First-principles data

D022-Ga₃Ti, (100) in-plane biaxial strain of +1.6% | PET-OMat-S (machine-learned potential) | strain energy per atom: 3.651 meV atom⁻¹ | ⟨σ∥⟩ (tension positive): 2.354 GPa
Zr6AlSb [C2/m], +2% biaxial strain in the (001) plane | SevenNet-l3i5 (machine-learned potential) | strain energy per atom: 4.057 meV atom⁻¹ | ⟨σ∥⟩ (tension positive): 1.471 GPa
AlBaSiH [P3m1], (0001) in-plane biaxial strain of +0.5% | GGA-PBE | strain energy per atom: 0.413 meV atom⁻¹ | ⟨σ∥⟩ (tension positive): 0.678 GPa
wurtzite GaP, +1% axial strain along [11-20] at fixed cross-section | GGA-PBE | strain energy per atom: 0.963 meV atom⁻¹ | uniaxial stress σ (positive in tension): 1.450 GPa